Simulation summary

## pristine AlN(10-10), reaction PH3(g) → PH2* + H* (dissociative adsorption; PH2 goes to the Al atom and H to the N atom) at two top atoms that face each other across a trough (bare Al and bare N), 1.23 nm² cell
r2SCAN+rVV10 results
TS bond length of the new P-Al bond: 2.44 Å
TS bond length of the new H-N bond: 1.67 Å
saddle-point distance R(P···H) of the bond broken in the reaction: 1.52 Å
lower bound for the imaginary frequency ν‡ at the saddle point: 549 cm^-1